Simulation summary

When strontium yttrium indium telluride (Sr2YInTe5) (Cmc21, orthorhombic) is calculated with PET-OMAD-S (machine-learned potential), the ΔEf is -1.25 eV/atom.
When PtSnS2Se2 (Pm, monoclinic) is calculated with r²SCAN+rVV10 (remark: doubtful: it includes the strain energy of another functional's geometry), the ΔEf is -0.48 eV/atom.
We ran r2SCAN on FeMn2CSn (P4/mmm, tetragonal) (remark: doubtful) and found that its ΔEf is 0.00 eV/atom.
When Rb4CdAsP (R3m) is calculated with PBEsol, the ΔEf is -0.35 eV/atom.
When barium zirconium titanium oxide (Ba2ZrTiO6) (Fm-3m, cubic) is calculated with PBE, the ΔEf is -3.19 eV/atom.
When TiWAgCu intermetallic (P4mm, tetragonal) is calculated with PBEsol, the ΔEf is 0.21 eV/atom.
When tin lead silicide (SnPb8Si) (Cm, monoclinic) is calculated with PET-OMat-S (machine-learned potential), the ΔEf is 0.31 eV/atom.
When HfGe2SiO8 (Pm, monoclinic) is calculated with PBEsol, the ΔEf is -2.36 eV/atom.